Calculated properties

Compound	Symmetry	Case	Functional	Density of states within about 0.2 eV of the Fermi energy [states/eV per atom]
MgRhCuSn	F-43m	(110) surface, 11.1 Å film	LDA	0.446
(10-10)-oriented Rh2NiZn3 surface	P-3m1	7.2 Å thick film	GGA-PBEsol	0.889